SevenNet-0 (machine-learned potential) run on KCO (space group I4/mmm, no. 139) finished: cell volume per atom = 19.1 Å³ per atom
r2SCAN+D3(BJ) run on CaAgTeI (space group C2/m, no. 12) finished: cell volume per atom = 32.2 Å³ per atom
PBEsol run on Hf2Ru6C (space group Fm-3m, no. 225) finished: cell volume per atom = 13.8 Å³ per atom
r2SCAN run on ZrTiO4 (zirconium titanate) (space group Cm, no. 8) finished: cell volume per atom = 13.4 Å³ per atom